Simulation summary

* aqueous Ge(OH)F2-SiH3 + HF reaction (Ge–Si cleavage, SiGe cluster model), 3 extra explicit H2O, [etchant] = 1 M, associative alternative to the lowest pathway found: ωB97M-V/C-PCM//B3LYP-D4 (remark: this method missed its lab check; ωB97M-V's barriers for Ge and SiGe are far above those from measured etch rates) maximum Gibbs energy rise from the reactants or any minimum to a later transition state at 25 °C 200.1 kJ mol⁻¹
* the reaction H2O2* → OOH* + H* on Rh(111) precovered with 3.0 PF3 per nm², 1.01 nm² cell: harmonic transition-state theory on RPBE//rev-vdW-DF2 (remark: an adsorbed state may be short-lived; only an estimate, as no saddle converged; further bonds break past the saddle) log10 of the backward rate constant in site⁻¹ s⁻¹ at 300 °C and unit coverages 5.9